Simulation summary

A phosphorus atom occupying a fluorine lattice site in rhombohedral yttrium oxyfluoride was studied in DFT-r2SCAN, where its local magnetic moment on the P atom in charge state -1, within its PAW sphere equals 0.35 Bohr magnetons.